First-principles data

amorphous InGaZnO4 cooled from the melt at 270 K/ps, O atom (bonded to 1 Ga and 2 Zn at 1.86 to 1.99 Å), pristine structure from quench run 3 / LAK on r²SCAN geometries (remark: such values missed their lab check; a learned potential made the glass) / ¹⁷O NMR quadrupolar coupling parameter C_Q 4.54 MHz
amorphous In-Ga-Zn oxide (In:Ga:Zn = 2:1:1), O atom (bonded to 2 In and 2 Zn at 1.99 to 2.18 Å), defect-free, quenched sample 5 / r2SCAN (remark: such values missed their lab check; a learned potential made the glass) / ¹⁷O NMR quadrupolar coupling parameter C_Q -1.61 MHz / quadrupolar asymmetry 0.54
a-InGaZnO (In:Ga:Zn = 1:3:2), O atom (neighbours Zn at 1.90 Å (which has 3 O), Ga at 2.02 Å (5 O), Ga at 2.13 Å (5 O), In at 2.19 Å (6 O); 3.63 Å from the defect) at interstitial H (charge -1; as H on metal; nearest metals Ga at 1.6 Å, Ga at 2.4 Å, Zn at 2.4 Å, Ga at 2.8 Å and Zn at 2.9 Å) / HSE06 on r²SCAN geometries (remark: such values missed their lab check; a learned potential made the glass; usually not the lowest form at this charge; includes a lasting rearrangement of the glass; the sign means little, as η is near 1) / ¹⁷O NMR quadrupolar coupling parameter C_Q -1.78 MHz / quadrupolar asymmetry 0.81
amorphous In-Ga-Zn oxide (In:Ga:Zn = 2:1:2), O atom (bonded to 2 In and 1 Zn; 2.92 Å from the defect) at interstitial H (charge -1; as H on metal; nearest metals In at 1.9 Å, In at 2.0 Å, Zn at 3.1 Å, Zn at 3.3 Å and Zn at 3.5 Å) / LAK on r²SCAN geometries (remark: such values missed their lab check; a learned potential made the glass; usually not the lowest form at this charge; includes a lasting rearrangement of the glass) / ¹⁷O NMR quadrupolar coupling parameter C_Q 3.50 MHz
a-InGaZnO (In:Ga:Zn = 1:1:2), O atom (bonded to 4 Zn at 1.93 to 2.08 Å), pristine structure from quench run 5 / r²SCAN with semicore states (remark: such values missed their lab check; a learned potential made the glass) / ¹⁷O NMR quadrupolar coupling parameter C_Q 1.69 MHz